[r²SCAN] As1 Ba2 Ga1 Pd6 (#166): average Bader charge of Ba = 1.34 e, average Bader charge of Pd = -0.48 e, average Bader charge of Ga = 0.43 e, average Bader charge of As = -0.24 e
[r²SCAN] magnesium germanide (Mg2Ge) (#189): average Bader charge of Mg = 1.53 e, average Bader charge of Ge = -3.07 e
[r²SCAN] As1 La2 Pt3 (#69): average Bader charge of La = 1.73 e, average Bader charge of Pt = -0.96 e, average Bader charge of As = -0.57 e
[r²SCAN] Dy1 Ir1 Si1 (#62): average Bader charge of Dy = 1.59 e, average Bader charge of Ir = -1.72 e, average Bader charge of Si = 0.13 e
[r²SCAN+rVV10] C13H16N2O6 (P-1): average Bader charge of C = 0.49 e, average Bader charge of H = 0.05 e, average Bader charge of O = -1.01 e, average Bader charge of N = -0.57 e
[r²SCAN+rVV10] Bi2 In6 Pd1 (#189): average Bader charge of Pd = -0.88 e, average Bader charge of In = 0.26 e, average Bader charge of Bi = -0.35 e
[r²SCAN] barium selenate (BaSeO4) (#62): average Bader charge of Ba = 1.72 e, average Bader charge of Se = 2.95 e, average Bader charge of O = -1.17 e
[r²SCAN] BaAm(PO4)2 (C2/c): average Bader charge of Ba = 1.73 e, average Bader charge of Am = 2.51 e, average Bader charge of P = 3.87 e, average Bader charge of O = -1.50 e
[r²SCAN+rVV10] C7H5Br2O2Re (#11): average Bader charge of Re = 1.40 e, average Bader charge of H = 0.15 e, average Bader charge of C = 0.17 e, average Bader charge of O = -1.19 e, average Bader charge of Br = -0.47 e
[r²SCAN] MgHf2Ru5B2 (P4/mbm): average Bader charge of Mg = 1.56 e, average Bader charge of Hf = 1.72 e, average Bader charge of Ru = -0.87 e, average Bader charge of B = -0.33 e
[r²SCAN] Ga4 Ru4 Y3 (#217): average Bader charge of Y = 1.67 e, average Bader charge of Ru = -0.94 e, average Bader charge of Ga = -0.32 e
[r²SCAN] Zr2GaN (P63/mmc): average Bader charge of Zr = 1.55 e, average Bader charge of Ga = -1.14 e, average Bader charge of N = -1.97 e
[r²SCAN+U] Be1 F5 Fe1 (#62): average Bader charge of Be = 1.79 e, average Bader charge of Fe = 2.21 e, average Bader charge of F = -0.80 e
[r²SCAN] Ge4 V3 Y2 (#14): average Bader charge of Y = 1.57 e, average Bader charge of V = 0.85 e, average Bader charge of Ge = -1.42 e
[r²SCAN] Ag10 S11 Si3 (#2): average Bader charge of Ag = 0.43 e, average Bader charge of Si = 2.66 e, average Bader charge of S = -1.12 e
[r²SCAN+rVV10] C32H24Cl2Cu2N4O6 (#2): average Bader charge of N = -1.32 e, average Bader charge of H = 0.19 e, average Bader charge of Cu = 1.18 e, average Bader charge of C = 0.23 e, average Bader charge of O = -1.24 e, average Bader charge of Cl = -0.74 e
[r²SCAN] Ce2 Cu9 Mn3 P7 (#174): average Bader charge of Ce = 1.55 e, average Bader charge of Mn = 0.99 e, average Bader charge of Cu = 0.18 e, average Bader charge of P = -1.10 e
[r²SCAN+rVV10] Ba3 Bi1 Sb1 (#14): average Bader charge of Ba = 1.24 e, average Bader charge of Bi = -1.86 e, average Bader charge of Sb = -1.86 e
[r²SCAN] N1 Pd1 Sc3 (#221): average Bader charge of Sc = 1.55 e, average Bader charge of Pd = -2.64 e, average Bader charge of N = -2.02 e
[r²SCAN+rVV10] Au2Sb3Xe2F19 (P-1): average Bader charge of Au = 1.07 e, average Bader charge of Sb = 3.39 e, average Bader charge of Xe = 0.41 e, average Bader charge of F = -0.69 e
[r²SCAN] Ge3 Ir2 Te3 (#148): average Bader charge of Ge = 0.51 e, average Bader charge of Ir = -0.63 e, average Bader charge of Te = -0.09 e
[r²SCAN] Ti2AgAl (P4/mmm): average Bader charge of Ti = 0.96 e, average Bader charge of Ag = -1.73 e, average Bader charge of Al = -0.18 e
[r²SCAN] nickel monoboride (NiB) (#141): average Bader charge of Ni = 0.28 e, average Bader charge of B = -0.28 e
[r²SCAN] Nb3Mo3B4 (Amm2): average Bader charge of Nb = 1.23 e, average Bader charge of Mo = 0.32 e, average Bader charge of B = -1.16 e